DFT results

(0 1 0) B1 Ir1 surface in Pnma, no. 62, thickness t = 7.7 Å | r²SCAN (remark: doubtful: it includes the strain energy of another functional's geometry) | surface energy 2.19 J/m2
Al1 C3 Ta2 Zr2 in P3m1, no. 156, Ge incorporated on the C sublattice (Ge<sub>C</sub>) (site 4 of 6), site fraction 1/24 | MACE-MPA-0 (machine-learned potential) | substitution energy 3.78 eV
Cu1 Ge2 Zr1 in P4/nmm, no. 129, Ag incorporated on the Cu sublattice (Ag<sub>Cu</sub>), site fraction 1/8 | r²SCAN | substitution energy 0.79 eV
Co1 In5 Sm1 in P4/mmm, no. 123 | PBEsol (remark: not the ground state) | density of states within about 0.4 eV of the Fermi level 1.476 states/eV per atom | spin polarisation near the Fermi level 69.94 % | largest spin moment on one atom 5.594 μB
Ba4 Ni1 in Fdd2, no. 43, neutral Ba vacancy (V<sub>Ba</sub>) (14-fold site), supercell size: 30 atoms | HSE06 | density of states within about 0.4 eV of the Fermi level 0.812 states/eV per atom
Mo1 Re1 S4 in Pm, no. 6, 2D form, 1 monolayer | HSE06+D3(BJ) | calculated band gap 0.98 eV
Mo3 Ta1 W4 in Pmmm, no. 47, Re incorporated on the Mo sublattice (Re<sub>Mo</sub>) (site 1 of 2), site fraction 1/12 | r²SCAN | substitution energy -0.10 eV
(0 1 0) Ca3 Pd4 Sn2 surface in C2/m, no. 12, thickness t = 6.8 Å | vdW-DF2 (remark: doubtful: it includes the strain energy of another functional's geometry) | surface energy 0.71 J/m2
(1 1 0) Se4 Ta2 Ti1 surface in C2/m, no. 12, thickness t = 13.1 Å | PBEsol | magnetic moment 0.11 μB/atom
Zr4S7Se in Cm, sheet, 2 layers | r2SCAN+D3(BJ) | electron effective mass 0.52 m_e
(11-20) In1 La1 Sr1 surface in P6<sub>3</sub>/mmc, no. 194, thickness t = 11.2 Å | mBEEF | work function 3.20 eV
(0 0 1) Sc2 Se3 surface in Fddd, no. 70, thickness t = 11.4 Å | N12 | calculated smallest direct gap 1.163 eV [measured: bulk Sc2 Se3 (Fddd): band gap 2.13 eV]
Ag5 La1 in F-43m, no. 216, neutral Ag vacancy (V<sub>Ag</sub>) (6-fold site), 24-atom host supercell, La-rich regime | OFR2 (remark: doubtful: it includes the strain energy of another functional's geometry) | formation energy 0.66 eV
(11-20) C3 Ca3 Se1 surface in P-6m2, no. 187, thickness t = 10.1 Å | HSE06 | electron affinity 2.38 eV
YScSb2 in Pmmn, (100) surface, 8.4 Å film | HSE06 (remark: doubtful: it includes the strain energy of another functional's geometry) | surface energy 1.10 J/m2
Au9 Ba3 Sn2 in C2/m, no. 12, neutral Ba vacancy (V<sub>Ba</sub>) (18-fold site), supercell size: 28 atoms | HSE06 | density of states within about 0.4 eV of the Fermi level 0.325 states/eV per atom
(10-10) As1 Sn1 surface in P6<sub>3</sub>/mmc, no. 194, thickness t = 10.3 Å | HISS (remark: doubtful: it includes the strain energy of another functional's geometry) | surface energy 0.56 J/m2
zircon-type LuVO4 in I41/amd | PBEsol | onset of strong absorption (10 per μm) 3.616 eV | reflectance at 589 nm 17.48 % | refractive index at 589 nm 2.437 | extinction coefficient at 589 nm 0.000 | refractive index at 193 nm 2.267 | extinction coefficient at 193 nm 1.491
Fr2AgBiCl6 in Fm-3m, Zn substituting for Bi, 1 in 4 | HSE06 (remark: doubtful: it includes the strain energy of another functional's geometry) | substitution energy 1.37 eV
(1 1 0) Co1 Pd2 Pt2 surface in I4/mmm, no. 139, thickness t = 5.7 Å | AM05 | magnetic moment 0.63 μB/atom
ThOs2 in Fd-3m | vdW-DF2 | density of states within about 0.4 eV of the Fermi level 1.123 states/eV per atom
TaSe2 in P-6m2, Sr substituting for Ta (site 3 of 3), 1 in 16 | optPBE-vdW (remark: doubtful: it includes the strain energy of another functional's geometry) | substitution energy 1.48 eV
Ge1 Sb2 Te4 in R3m, no. 160, 2D form, thickness of 2 layers | rev-vdW-DF2 | calculated band gap 0.00 eV
Bi1 Mg2 O6 Y1 in R3, no. 146, neutral Y on the Mg site (Y<sub>Mg</sub>) (site 1 of 2), supercell size: 40 atoms | optB86b-vdW | calculated widest gap near the Fermi level 2.960 eV | calculated gap between filled and empty levels 0.000 eV
(1 0 0) Al1 Ga4 Sb5 surface in I-4, no. 82, thickness t = 14.5 Å | r²SCAN | ionization potential 4.96 eV
Ge1 In1 Te3 in R-3, no. 148, 2D form, thickness of 2 layers | LDA | electron affinity 4.78 eV
Cu4 Ir1 Ni1 in P4/mmm, no. 123 | HSE03 | density of states within about 0.2 eV of the Fermi level 0.564 states/eV per atom
H4 I2 Mg1 O2 in C2/m, no. 12, Te incorporated on the I sublattice (Te<sub>I</sub>), site fraction 1/6 | WC | net spin moment of the cell 1 μB | largest spin moment on one atom 0.317 μB
Fe2Zr3Si4 in C2/m, Hf substituting for Zr (13-fold site), 1 in 9 | r²SCAN | substitution energy 0.09 eV
Sr2LuBiO6 in C2/m, neutral Sr interstitial, 30-atom cell | MN15 (remark: doubtful) | calculated widest gap near the Fermi level 3.397 eV
F7 Na2 Ni1 V1 in Imma, no. 74, neutral Na vacancy (Vac<sub>Na</sub>) (site 1 of 2), supercell size: 44 atoms | r²SCAN (remark: not the ground state) | mean outward shift of the defect site's first shell of neighbours 0.115 Å | largest shift of a host atom 0.264 Å
Ga8As5N3 in I4/mmm | PBEsol | density of states within about 0.4 eV of the Fermi level 0.400 states/eV per atom